Formula; System; Theory; Remark; Shortest H(adsorbate)-Zn(surface) bond length [angstrom]; Largest B-H bond length change upon adsorption [angstrom]
B2H6 on the bare (10-10) surface of wurtzite ZnO; coverage 0.75 per nm², intact; r²SCAN+rVV10; at best metastable, as a reacted form is lower in r2SCAN+rVV10; 1.99; 0.020